cubic NiAl12 (Im-3) by PBEsol → K0 89 GPa
cubic Mg4Pt4ZnIn3 (P-43m) by SevenNet-l3i5 (machine-learned potential) → K0 79 GPa
rhombohedral IrRuNi6Ge2Si6 (R3) by SevenNet-l3i5 (machine-learned potential) → K0 154 GPa
trigonal Zr2S (P-3m1) by r2SCAN → K0 127 GPa
monoclinic Ti3Rh6FeCo2 (C2/m) by PET-OMat-S (machine-learned potential) (remark: not the ground state) → K0 143 GPa
tetragonal InAl8 (I4/mmm) by PBEsol → K0 74 GPa
AuTlS2 (P4/mbm) by MACE-MPA-0 (machine-learned potential) → K0 21 GPa
Ba6Mo3WO18 (R3) by PET-OMAD-S (machine-learned potential) → K0 74 GPa
monoclinic K2Rh2Se3S (Cm) by r2SCAN → K0 62 GPa
trigonal Sr5CaZn4Ga2 (P3m1) by MACE-MPA-0 (machine-learned potential) → K0 27 GPa
rhombohedral CaAu2Zn2Ga2 (R-3m) by PET-OMat-S (machine-learned potential) → K0 66 GPa
monoclinic Mg2CdZnTe4 (Cm) by PBEsol → K0 40 GPa
Nb3CrAl2C2 (P3m1) by r2SCAN → K0 186 GPa
tetragonal V4FeGe3 (I4/mcm) by MACE-MPA-0 (machine-learned potential) → K0 183 GPa
rhombohedral FeCo2Ni4 (R3m) by EAM (force field) → K0 168 GPa
monoclinic HfNi2Te3 (C2/m) by PBEsol → K0 57 GPa
monoclinic Sn2GeSe4 (C2/m) by r2SCAN → K0 47 GPa
monoclinic MgSiPAs (Cc) by SevenNet-l3i5 (machine-learned potential) → K0 67 GPa
Ba2Ag5BiS6 (C2/m) by PBEsol → K0 61 GPa
Mg5STe4 (I-4m2) by PBEsol → K0 39 GPa
orthorhombic WNiIrCo (Ama2) by r2SCAN (remark: doubtful) → K0 291 GPa
InNiBi (F-43m) by PBEsol → K0 85 GPa
rhombohedral Fe4PtNi3 (R3m) by EAM (force field) → K0 146 GPa
orthorhombic SrCaSeS3 (Aem2) by r2SCAN → K0 54 GPa
rhombohedral Sc2AsPO6 (R3m) by PBEsol → K0 91 GPa
tetragonal Hg4Ag4Pd (I4/mmm) by MACE-MPA-0 (machine-learned potential) → K0 68 GPa
monoclinic La4CuO7 (C2/m) by PBEsol → K0 129 GPa
orthorhombic Ti4Mn3Ir (Pmmm) by SevenNet-0 (machine-learned potential) → K0 218 GPa
cubic Ti3Se (Pm-3n) by PET-OMat-S (machine-learned potential) → K0 100 GPa
tetragonal MnFeHfSi2 (I-4m2) by SevenNet-l3i5 (machine-learned potential) → K0 158 GPa
monoclinic AlInV2O8 (C2/m) by PBEsol → K0 97 GPa
tetragonal RbNaMg2P2 (P4mm) by optB88-vdW → K0 28 GPa